DFT results

According to r2SCAN-D4//ωB97X-D3(BJ), the bimolecular gas-phase insertion step SiCl$_2$ + ZrCl$_4$ → Zr(SiCl$_3$)Cl$_3$ (remark: the same calculation in ωB97M-V missed its lab check on transition metals' reaction enthalpies; the bond is only partly broken in the product) has a reaction enthalpy at 298 K of -53.9 kJ/mol.
According to r2SCAN-D4//PBE0-D3(BJ), the gas-phase reaction SiH3OC(CF3)(CHC(CF3)(O)) → Hhfac + SiH2 (Hhfac: hexafluoroacetylacetone (enol)) (remark: not checked against measurements) has a reaction enthalpy at 298 K of 287.1 kJ/mol.
According to rev-vdW-DF2//PBE0-D3(BJ), the gas-phase reaction SiH3OH → SiH2OH + H (remark: not checked against measurements) has a reaction enthalpy at 298 K of 374.5 kJ/mol.
At the r2SCAN-D4//PBE0-D3(BJ) level, the gas-phase reaction GaH2(tBu) → GaH3 + Me2C=CH2 (remark: not checked against measurements) shows a reaction enthalpy at 298 K of 82.5 kJ/mol.